r2SCAN run on amorphous In-Ga-Zn-O (In:Ga:Zn = 1:2:1), In atom (bonded to 6 O; 3.46 Å from the defect) at interstitial H (charge +1; as a hydroxyl; nearest metals Zn at 2.5 Å, Zn at 2.5 Å, Zn at 2.5 Å, Ga at 3.2 Å and Ga at 3.2 Å) (remark: not checked against measurements; a learned potential made the glass; without the cell's charged background, about 0.2 eV higher per unit of positive charge; with the core hole its sign may differ) finished: In 1s XPS binding energy shift (initial-state approximation) referenced to the mean of all In sites in the defect-free film = -0.08 eV, In 1s binding energy shift without final-state effects, relative to the same atom in the absence of the defect = 0.05 eV
rev-vdW-DF2//r²SCAN+rVV10 run on rearranged configuration of a-SiO₂ with free surface OH after HCl adsorption at 2.8 molecules/nm², removal of one surface atom as H2O(g), in-plane supercell area: 1.45 nm2 (remark: not checked against measurements; a rebuilt layer, which a real surface needn't reach; an upper bound; one patch of a glass that a learned potential made) finished: lowest-energy removal cost among the sites examined, any ligands taken off the surface = 0.68 eV
PBE0-D3(BJ) run on gas-phase reaction AlMe2Cl(NH2Me) → AlMe2Cl + MeNH2 (remark: this method missed its lab check) finished: ΔH_diss(298 K) of the bond = 128.6 kJ mol⁻¹, entropy of reaction, ΔS_rxn (T = 298 K, P = 1 bar) = 164 J/(mol K)
PBEsol run on perovskite CaTiO₃ with 1 Ca replaced by La and 1 Ti by Ga in a supercell of 8 formula units, single-domain crystal at 0 K modeled by one zero-stress SQS, strain held fixed, space group P1, pseudocubic lattice constants a ≤ b ≤ c (remark: the same calculation in r2SCAN+rVV10 missed its lab check; the cell is polar, so this may be a frozen ferroelectric's response; r2SCAN+rVV10 overestimates undoped CaTiO3's permittivity) finished: relative permittivity ε_r in the b direction from the D–E chord between ±1 MV/cm = 138, induced polarization ΔP_b at 1 MV/cm (E ∥ b, polarity with the weaker response) = 9.23 μC/cm2, energy storage density at 1 MV/cm along b, in the stiffer direction = 3.98 J/cm³, P_ind along b at 1 MV/cm (softer field polarity) = 15.00 μC/cm2, b-axis energy storage density (ESD) at 1 MV/cm in the softer sense = 5.38 J/cm³
r²SCAN on r²SCAN+rVV10 geometries run on clean (100) surface of MgO, surface Mg atom (bonded to 5 O, and to N of the adsorbate; 0.2 Å above the adsorbate-free surface's top heavy atom; one of 3 alike) beside intact adsorbed ZrCp(NMe2)3, adsorbed at an areal density of 0.71/nm² (remark: a bond of the surface opens) finished: Bader charge on Mg in the ground state = 1.68 e, net Bader charge of the core-ionized magnesium atom, core-hole charge included = 2.25 e, initial-state ΔBE(Mg 2p3/2) range across like atoms (max − min) = 0.14 eV
rev-vdW-DF2 + harmonic transition-state theory run on inward diffusion of N at the Si-terminated hexagonal MoSi2(10-11) surface, nitrogen coverage 1.4 nm⁻², from the most favorable site on the surface to the most favorable one at most 2.15 Å beneath it (remark: not checked against measurements) finished: rate constant at 200 °C expressed as log₁₀(k/s⁻¹) = 0.4, rate constant at 300 °C expressed as log₁₀(k/s⁻¹) = 2.7, rate constant at 400 °C expressed as log₁₀(k/s⁻¹) = 4.2
HSE06 run on HfZrO4 (P21), interstitial Mg, an ordered alloy (remark: a lower state may be missing; a charge may not be stable; the host's gap may be too narrow; this method missed its lab check) finished: (+2/+1) level relative to the valence band maximum = 4.80 eV, (+2/+1) level's depth below the conduction band minimum = 0.94 eV, (+1/0) level relative to the valence band maximum = 4.98 eV, (+1/0) level's depth below the conduction band minimum = 0.76 eV
LDA on r²SCAN+rVV10 geometries run on w-Al₀.₆₇Sc₀.₃₃N(0001) capacitor (Pt(111) electrodes, shorted, V = 0), 8 cation planes thick, ordered alloy with zigzag chains of the rarer cation, fcc Pt strained to fit the film, abrupt single-domain model, with 2/3 N added for each outermost cation at its top interface, polarized away from the top interface (remark: not checked against measurements; an electrode reconstructed) finished: change in electron barrier height at the top interface relative to the stoichiometric interface = 0.43 eV
harmonic transition-state theory on optB88-vdW//rev-vdW-DF2 run on the reaction SiClI2* → SiI2* + Cl* on Si-terminated NbSi2(10-12) (remark: the same calculation in rev-vdW-DF2 missed its lab check on barriers) finished: 200 °C forward rate constant, log10(k/s⁻¹) = 8.9, 300 °C forward rate constant, log10(k/s⁻¹) = 9.5, 400 °C forward rate constant, log10(k/s⁻¹) = 10.0
r²SCAN+rVV10//rev-vdW-DF2 run on Ti(CH3)(NH2)Cp2 adsorbed on N/Ti-terminated TiN(100) (remark: the same calculation in rev-vdW-DF2 missed its lab check) finished: energy of formation from Ti(s), CH₄(g), NH₃(g) and H₂(g) = 10.18 eV
LAK on r²SCAN geometries run on non-crystalline InGaZnO₄ formed by cooling at 3 kelvin per picosecond, O atom (bonded to 1 In and 3 Zn; 3.76 Å from the defect) at interstitial H (charge -1; as a hydroxyl; nearest metals Ga at 2.4 Å, In at 2.5 Å, Zn at 2.6 Å, In at 2.6 Å and Ga at 3.5 Å) (remark: such values missed their lab check; a learned potential made the glass; metals trap two of the electrons, and in HSE06 such forms are almost never as stable as charge +1; includes a lasting rearrangement of the glass; the sign means little, as η is near 1) finished: ¹⁷O quadrupolar coupling constant C_Q = -1.21 MHz
r²SCAN-D4//PBE0-D3(BJ) run on gas-phase reaction ZnCl(NC4H8) → ZnCl + NC4H8, NC4H8: pyrrolidino (remark: not checked against measurements) finished: ΔH_diss(298 K) of the bond = 249.0 kJ mol⁻¹
HSE06 on r²SCAN geometries run on amorphous ternary oxide containing gallium and zinc in a mole ratio of 1 to 2, O atom (bonded to 1 Ga and 3 Zn; to 3 Zn without the defect; 3.99 Å from the defect) at an O vacancy holding one H (charge -1; as H on metal; the missing O was bonded to 1 Ga and 3 Zn; nearest metals Zn at 1.5 Å, Zn at 1.6 Å, Zn at 1.8 Å, Zn at 2.0 Å and Zn at 3.3 Å) (remark: such values missed their lab check; a learned potential made the glass; metals trap two of the electrons, and in HSE06 such forms are almost never as stable as charge +1) finished: ¹⁷O quadrupolar coupling constant C_Q = 2.74 MHz
PBE0-D3(BJ)//ωB97X-D3(BJ) run on gas-phase dissociation tBuNHNH2 → CH3C(CH2)(CH3)NHNH2 + H, parent molecule: tert-butylhydrazine (remark: not checked against measurements) finished: BDE(0 K) = 4.15 eV
r²SCAN+rVV10 run on 2-atom Ru cluster on bare Si0.5Ge0.5(100), with buckled dimers (p(2×2)), most stable structure found, including reactions with the surface (remark: this method missed its lab check; may include a change of the surface itself; an atom lies within the surface; it reacts with the surface, and a lower structure may well be missing) finished: energy gain per atom on clustering of isolated adatoms (positive if clustering is favorable) = 0.73 eV, formation energy per metal atom (reference: bulk metal) = 1.11 eV, per-atom atomisation energy of the adsorbed cluster into gas-phase atoms, leaving the clean slab = 5.56 eV
HSE06 on r²SCAN geometries run on GaN (P63mc), wurtzite structure, in tension along [2-1-13], other stresses relaxed (remark: the same calculation in r2SCAN missed its lab check) finished: ideal tensile strength estimated at the r2SCAN peak strain = 38.7 GPa